Compound, Space group, Case, measured, Theory, Remark, Result
WMo3Sb4O4F36, P1, -, -, r²SCAN+rVV10, -, E_f -2.6 eV/atom
GaMnSi, I4/mmm, -, -, DFT-r2SCAN, -, G 89 GPa; Young's modulus 223 GPa
Ti3Ba3O8, P4/mmm, -, -, DFT-r2SCAN, -, E_f -3.2 eV/atom
AlFe4Mn, P-1, -, -, DFT-r2SCAN, -, calculated band gap E_g 0.0 eV
ScTe2, P-3m1, -, -, vdW-DF3-opt2, -, ρ 5.68 g cm⁻³; decomposition energy (negative if stable) 119 meV per atom; D(E_F) 0.65 per eV per atom
TiCrLaCaO6, Pc, -, -, r²SCAN+U, -, average linear thermal expansivity at T = 300 K from a full QHA calculation with r2SCAN+U 8.2 ×10⁻⁶ K⁻¹; r²SCAN+U fraction of the positive part of CTE(300 K) compensated by modes with γ_i < 0 0.00 %
BaCdSe2, Pnma, -, -, r²SCAN+rVV10, -, ρ 5.73 g cm⁻³; decomposition energy (negative if stable) 22 meV per atom; cohesion energy 3.80 eV/atom
MoCa6O8, Fm-3m, -, -, DFT-r2SCAN, -, atomic volume 14 A^3/atom
Tl2CN2, P-1, -, -, r²SCAN+rVV10, -, bulk modulus K 20 GPa
Nb3CrS6, P6_322, (0001) surface, -, DFT-r2SCAN, -, "E_ad (intact NH3, r2SCAN) -1.48 eV"
Ca2GeO4, Fd-3m, -, Ca2GeO4 (α): density = 3.62 g/cm³, DFT-r2SCAN, -, ρ 3.98 g cm⁻³; decomposition energy (negative if stable) 150 meV per atom; cohesion energy 5.43 eV/atom
monoclinic Ga2Se3, -, -, -, a fit to the RPA's screening (on r²SCAN's bands), -, inverse range of the dielectric screening 1.19 Å⁻¹
BaSrTi2O6, P4/mmm, start: r²SCAN, "Ba0.5Sr0.5TiO3 (alloy, Pm-3m): optical gap = 3.05 eV (film, spin-coated at 5500 rpm on Si, annealed at 850 C, Tauc plot from reflectance)", GW (G0W0@r²SCAN), -, calculated band gap E_g 3.5 eV
V2MgO6, C2/m, nickel substituting for magnesium, -, "the study of a defect (r²SCAN, against HSE06's band edges)", -, "defect formation energy E_f (E_F at midgap, most favorable chemical potentials) 0.25 eV; mid-gap defect formation energy minimised over sites and allowed chemical potentials 0.25 eV"
Sr2As2S5, Pca2_1, -, -, "the study of doping limits (r²SCAN+rVV10, against HSE06's band edges)", -, "n-type doping limit (E_CBM − E_F) 0.46 eV; p-type doping limit above the VBM -0.22 eV; lower of the two doping limits, each measured into the gap from its band edge -0.22 eV"
ZnBeGe2As4, I-42m, aluminum interstitial defect, -, a hydrogen-like model (on r²SCAN's band mass), a hydrogen-like estimate, HSE06 donor charge transition level below the conduction band minimum 0.01 eV; HSE06 energy separation between the deepest defect level and the nearest band edge 0.10 eV